First-principles data

amorphous InGaZnO4 (cooled at 3 K/ps), H atom (neighbours Ga at 1.68 Å (which has 3 O), Zn at 1.76 Å (3 O); nearest O at 2.63 and 2.69 Å) at an O vacancy holding one H (charge +1; as H on metal; the missing O was bonded to 2 In, 1 Ga and 1 Zn; nearest metals Ga at 1.6 Å, Zn at 2.0 Å, In at 2.2 Å, In at 2.6 Å and Zn at 3.3 Å) by r²SCAN (remark: such values missed their lab check, which had only other elements; a learned potential made the glass) => ²H QCC (C_Q) 0.050 MHz, electric-field-gradient (EFG) asymmetry η 0.52
Ni atom dissolved interstitially in amorphous Ni₆₀Nb₄₀, relaxed from the largest voids, mean over sites by PBEsol on r2SCAN geometries (remark: not checked against measurements; a learned potential made the glass) => E_sol vs. bulk Ni 0.06 eV
Mo (Im3̄m, cubic), point defect Pᵢ, most stable site, P next to 6 Mo by r²SCAN => Bader charge on P -0.97 e, V_Bader(P) 13.0 Å3
interstitial H in non-crystalline Ga-Zn oxide of metal ratio Ga:Zn = 1:5 by r²SCAN (remark: a learned potential made the glass; not checked against measurements; the RPA puts such levels lower in energy) => between-sample standard deviation of the +1/-1 thermodynamic transition level, with each charge state at its energetically most favorable site and the -1 state restricted to the hydride 0.15 eV
reaction Ru(PhEt)(chd)* → Ru(chd)* + PhEt* on Ru(0001) precovered with 5.0 O per nm², 1.59 nm² cell, PhEt: ethylbenzene, chd: 1,3-cyclohexadiene by harmonic transition-state theory on r2SCAN+rVV10//rev-vdW-DF2 (remark: the same calculation in rev-vdW-DF2 missed its lab check on clean surfaces' barriers; DFT didn't follow the whole path; the saddle is mainly another motion than the bond's breaking; may be too fast, as any rise to the separated fragments isn't counted) => log10 of the rate constant of the forward reaction in s⁻¹ at 200 °C 2.2, log10 of the rate constant of the forward reaction in s⁻¹ at 300 °C 4.0, log10 of the rate constant of the forward reaction in s⁻¹ at 400 °C 5.4
amorphous multicomponent oxide with In, Ga and Zn cations in a mole ratio of 4:2:3, O atom (bonded to 2 In and 1 Zn; 2.93 Å from the defect) at an O vacancy holding one H (charge -1; as H on metal; the missing O was bonded to 1 In, 1 Ga and 2 Zn; nearest metals Ga at 1.7 Å, Zn at 2.1 Å, In at 2.5 Å, Zn at 2.9 Å and Zn at 3.5 Å) by r²SCAN (remark: such values missed their lab check; a learned potential made the glass; it may ionize in a larger cell; metals trap two of the electrons, and in HSE06 such forms are almost never as stable as charge +1) => ¹⁷O NMR quadrupolar coupling parameter C_Q 3.94 MHz, electric-field-gradient (EFG) asymmetry η 0.63
one N atom replacing one O atom in amorphous In-Ga-Zn oxide (In:Ga:Zn atomic ratio 4:1:1) by r²SCAN (remark: a learned potential made the glass; not checked against measurements, and a related check on crystals missed) => std. dev. of the charge-state transition level ε(+1/-1) over sites 0.25 eV, std. dev. among sites of the +1/-1 transition energy level w.r.t. the VBM 0.26 eV
reaction TaCp(CO)* → Ta(CO)* + (Cp)* on N-terminated ε-TaN(10-11) by RPBE//rev-vdW-DF2 (remark: this method puts whole depositions too far uphill) => surface reaction energy ΔE, each adsorbate in its own cell 1.99 eV
C at the asymmetric 82° grain boundary (-1 3 -2)/(-1 0 1) in C54 TiSi2, lowest arrangement found, 4.97 solute atoms per nm², with a the shortest axis and c the longest by r2SCAN + Landauer transport (remark: this method missed its lab check on pure metals' clean boundaries) => impurity-induced excess boundary resistance (resistance × area) 0.54 fΩ m², specific resistance (resistance × area) 2.55 fΩ m², ⟨R⟩ for electrons impinging from the (1̄ 3 2̄) grain 61.4 %, ⟨R⟩ for electrons impinging from the (1̄ 0 1) grain 62.4 %, G/A (Landauer) 0.2428 ×10¹⁵ S/m²
SiClF₂–MoSi₂(110) adsorption system (tetragonal substrate, molybdenum/silicon surface termination) by rev-vdW-DF2 => shortest adsorbate-to-substrate Si–Mo bond distance 2.49 Å, shortest adsorbate-to-substrate Cl–Mo bond distance 2.63 Å, F–Si bond length in the adsorbate 1.61 Å, Si–Cl bond length in the adsorbate 2.41 Å
Mo_4 cluster supported on a MoSe₂ monolayer, lowest heaped or upright form by r2SCAN+rVV10 => closest Mo···Mo contact within the cluster 2.20 Å, d_min to surface Se 2.41 Å, net Bader charge of the cluster 1.22 e, μ_spin(cluster), Hirshfeld 0.0 μ_B, E_adh, frozen free-cluster reference (positive = bound) 4.52 eV
WSi₂ (I4/mmm, tetragonal), C11b structure, in compression along [001], other stresses relaxed by r²SCAN => true compressive stress at 12% compression 106.0 GPa, true compressive stress at 14% compression 128.2 GPa, true compressive stress at 16% compression 146.6 GPa
gaseous Ag(MeCp) by ωB97M-V//PBE0-D3(BJ) => electronic ground-state spin multiplicity 1
Al6Re (Cmcm), randomly placed Al vacancies, 6.1 per 100 lattice sites, or 7% of the Al sites, atoms at rest, averaged over directions by PBEsol + Kubo-Greenwood (remark: not checked against measurements; the perfect host distorts too; many defects may have changed form on relaxing; not fully relaxed) => ρ0 138 μΩ-cm, ρ_res/c (c = defect concentration) 23 μΩ cm per % of sites
amorphous In-Ga-Zn oxide (In:Ga:Zn = 2:1:1), Ga atom (with a share of the trapped electrons; neighbours O at 1.84, 1.87 and 1.93 Å; nearest metal In at 2.81 Å; 1.62 Å from the defect) at an O vacancy (charge 0; the missing O was bonded to 2 In and 1 Ga; nearest metals Ga at 1.6 Å, In at 1.9 Å, In at 2.6 Å, Zn at 2.7 Å and Zn at 2.9 Å) by r²SCAN (remark: such values missed their lab check; a learned potential made the glass) => gallium-71 quadrupolar coupling C_Q 13.7 MHz, electric-field-gradient (EFG) asymmetry η 0.85
a shorted capacitor of polar (Pca21) Hf0.5Zr0.5O2 (001) between VO2-ended SrVO3(001) electrodes, 8 cation planes thick, ordered alloy, cubic perovskite SrVO3 strained to fit the film, abrupt single-domain model, polarization counted from cubic fluorite, at the interface that the polarization points away from by r2SCAN+rVV10 (remark: not checked against measurements; the electrode is strained by up to 6.8%; an electrode reconstructed) => density of atomic contacts across the interface between film-side O and electrode-side V 7.6 per nm², shortest O(film)–V(electrode) distance 1.79 Å, mean contact distance between the film's oxygen and the electrode's vanadium atoms 1.79 Å, density of atomic contacts across the interface between film-side Hf and electrode-side O 3.8 per nm², shortest Hf(film)–O(electrode) distance 2.36 Å, mean contact distance between the film's hafnium and the electrode's oxygen atoms 2.36 Å